Calculations on 2-atom Pt nanocluster on adsorbate-free beta-Si₃N₄(0001) (unreacted adsorbed state) with r2SCAN+rVV10 (remark: this method missed its lab check; the surface is metastable, as it has a lower form) yield an energy of the heaped or upright form less the flat-lying form of 3.75 eV.
With r2SCAN ΔSCF on r2SCAN+rVV10 geometries, we obtain for a C atom (in C6H6N; bonded to H and 2 C; C-C 1.39 to 1.40 Å) of the adsorbed product of the step OH* + aniline → NHPh* + H2O on hydroxylated bixbyite Y2O3(111), with 3.1 bridging OH per nm² (coverage 0.52 per nm²) (remark: not checked against measurements; the product may have lower forms) a core-level C 1s binding-energy shift (relative to C bonded to H and 2 C in gaseous aniline, 1.39 and 1.40 Å from its heavy neighbours) of -1.48 eV, an initial-state part of the C 1s shift (relative to C bonded to H and 2 C in gaseous aniline, 1.39 and 1.40 Å from its heavy neighbours) of -0.22 eV and a final-state (screening) part of the C 1s shift (relative to C bonded to H and 2 C in gaseous aniline, 1.39 and 1.40 Å from its heavy neighbours) of -1.26 eV.
With RPBE//rev-vdW-DF2, we obtain for MoOI₄(ads) on the mixed Mo–Si termination of tetragonal MoSi₂(110) (remark: the same calculation in rev-vdW-DF2 missed its lab check) a chemisorption or physisorption energy (negative if bound) of -4.09 eV and a formation energy w.r.t. Mo(s) + HI(g) + H₂O(g) + H₂(g) of -4.99 eV.
With HSE06-D3(BJ)//r2SCAN+rVV10, we obtain for the reaction CoI2* → Co vacancy + CoI2(g) at a top Co atom (originally bonded to 5 Cl) on CoCl₂ (101̄4) (surface unit cell of 1.49 nm²) (remark: not checked against measurements) a desorption energy of the volatile etch product of 3.07 eV.
With PBEsol + Landauer transport, we obtain for the Σ3(445̄)/(2̄2̄7)[11̄0] asymmetric tilt GB in bcc W (remark: the same calculation in r2SCAN missed its lab check) an areal resistance of 1.07 fΩ m², a 1 − T̄ for electrons incident from the (445̄) grain (T̄ = mean transmission probability) of 49.5 %, a 1 − T̄ for electrons incident from the (2̄2̄7) grain (T̄ = mean transmission probability) of 50.5 % and a Landauer conductance divided by cross-sectional area of 0.4686 ×10¹⁵ S/m².
Calculations on W in an interstitial position in 4H-SiC (lowest formation energy configuration for each q) with HSE06 (remark: not checked against measurements) yield a (2+/+) thermodynamic transition level above the valence band edge of 1.14 eV, a dε(+2/+1)/dP, referenced to the VBM of -2 meV/GPa and a pressure dependence of the (+2/+1) level depth below EC, d(EC − ET)/dP of 5 meV/GPa.
With r²SCAN, we obtain for a Ga atom (bonded to 5 O; 3.53 Å from the defect) at an O vacancy (charge 0; the missing O was bonded to 1 In and 2 Ga; nearest metals Ga at 1.4 Å, Ga at 1.7 Å, In at 2.3 Å, Ga at 3.5 Å and Zn at 3.6 Å) in amorphous indium gallium zinc oxide with an atomic ratio of In:Ga:Zn = 2:3:1 (remark: not checked against measurements; a learned potential made the glass; with the core hole its sign may differ) an initial-state Ga 1s binding energy relative to the average for gallium in the defect-free film of -0.14 eV and a defect-induced initial-state shift in the Ga 1s binding energy of the same atom of -0.03 eV.
Calculations on (110) cleavage of NbC in Fm3̄m, no. 225 (stepped cut, 4.48 × 6.34 Å cell) with r²SCAN (remark: not checked against measurements; may depend on the slab's thickness; r2SCAN probably overstates the clean faces' magnetism) yield a relaxed cleavage energy (sum over both faces, most stable structure found in r2SCAN) of 4.69 J/m².
With rev-vdW-DF2//r2SCAN+rVV10, we obtain for the reaction MoCl5 → MoCl4* + Cl* at a full inhibitor layer of methanethiol (bound by MeSH → CH3S* + ½ H2; 6.2 per nm²) on clean TiN(100) (1.78 nm² surface unit cell) (remark: not checked against measurements; the top may be a constrained point on the way into the layer) a transition-state level, with the zero of energy at the separated reactants of -0.79 eV and a ΔETS = ETS(with inhibitor) − ETS(without inhibitor), best site on each surface of 4.04 eV.
Calculations on hexafluoroacetylacetone (enol) adsorbed on amorphous SiO2 with 4.1 Si-CH3 per nm² (coverage 0.69 per nm², reacted: C6H5O2F6 (with CH3 from the surface, on Si)) with rev-vdW-DF2//r2SCAN+rVV10 (remark: not checked against measurements; one small patch, and a learned potential made the glass; other products may be lower) yield a reaction energy for chemisorption from the gas, with reaction at the surface (negative = exothermic) of -1.33 eV.
Calculations on an O atom (bonded to 3 Ga; 3.08 Å from the defect) at an O vacancy holding one H (charge -1; as H on metal; the missing O was bonded to 3 Ga; nearest metals Ga at 1.8 Å, Ga at 1.9 Å, Ga at 2.4 Å, Ga at 3.3 Å and Ga at 3.6 Å) in Ga₂O₃ (amorphous) with LAK on r2SCAN geometries (remark: such values missed their lab check; a learned potential made the glass; metals trap two of the electrons, and in HSE06 such forms are almost never as stable as charge +1) yield a ¹⁷O quadrupolar coupling constant C_Q of 5.75 MHz.
Calculations on the splitting of a free IrH₂Cl molecule into neutral IrHCl and H fragments with CCSD(T)//ωB97X-D3(BJ) (remark: not checked against measurements) yield a bond dissociation energy (BDE) at 0 K of 3.16 eV.
With LDA, we obtain for rutile TiO₂–HfO₂ with (100) superlattice ordering (1 and 1 cation planes in turn, stress-free, space group Cmm2, the ideal rutile cell's axes) (remark: the same calculation in PBEsol on the r2SCAN+rVV10 structure missed its lab check) an aa component of the electronic dielectric tensor of 5.69, a b-axis optical permittivity of 5.69 and an ε∞ (E ∥ c) of 6.10.
Calculations on an O atom (bonded to 2 Ga and 1 Zn; 2.93 Å from the defect) at an O vacancy holding two H (charge 0; as two H on metals; the missing O was bonded to 3 Ga; nearest metals Ga at 1.8 Å, Ga at 2.0 Å, Ga at 2.4 Å, Ga at 2.8 Å and Zn at 3.2 Å) in amorphous indium gallium zinc oxide with an atomic ratio of In:Ga:Zn = 1:4:1 with HSE06 on r2SCAN geometries (remark: such values missed their lab check; a learned potential made the glass) yield a ¹⁷O quadrupolar coupling constant C_Q of 4.46 MHz.
With r2SCAN+rVV10, we obtain for a free-standing ZrO₂ slab (parent phase: monoclinic P21/c, orientation: (111), cation layers: 5) (NH₃ uptake: 3 per 49 Å² per face) (remark: not checked against measurements) an interlayer separation Δz between cation planes 1 and 2 (plane 1 at the surface, two-face average) of 2.839 Å and an interlayer separation Δz between cation planes 2 and 3 (plane 1 at the surface, two-face average) of 2.846 Å.
With r2SCAN ΔSCF on HSE06 geometries, we obtain for a Zr atom (bonded to 7 O at 2.02 to 2.31 Å; 2.2 Å from the defect's centre; 6.3 Å into the orthorhombic Hf0.5Zr0.5O2 from the interface) at an O vacancy (charge +2; 5.7 Å into the orthorhombic Hf0.5Zr0.5O2 from the interface) in a stack of orthorhombic Hf₀.₅Zr₀.₅O₂(100)/amorphous SiO₂ stack (remark: atoms' shifts narrowly missed their lab check; one small model of the interface; the alloy is an ordered stand-in; atoms move off their sites; the defect has rebonded away from its first site) a Zr 3d CLS vs. the same atom with the defect absent of 0.38 eV.